DFT results

Within ωB97M-V/SMD//B3LYP-D4 with no outer waters, aqueous [WO3(C9H6NO)(OH)]²⁻ (distorted octahedral, singlet, ligand bound by 1 phenolic O and 1 ring N; ligand, in any protonation state: 8-hydroxyquinolinate) is found to have a Wiberg bond order between W and the ligand's phenolic O of 0.35, a Wiberg bond index (WBI) for W–N(ligand ring) of 0.23, a min. WBI(W=O) of 1.35, a largest Wiberg index of the W–oxido bonds of 1.41 and a tungsten–hydroxo Wiberg bond order (WBO) of 0.49.